wurtzite GaN in P6$_3$mc, (Si$_\text{Ga}$–Li$_\text{Ga}$) defect complex, charge -1
functional: r²SCAN
Bader charge of Ga (mean over 3 atoms 4.2 Å from the defect's centre): 1.61 e
Bader charge of Ga (mean over 2 atoms 4.5 Å from the defect's centre): 1.61 e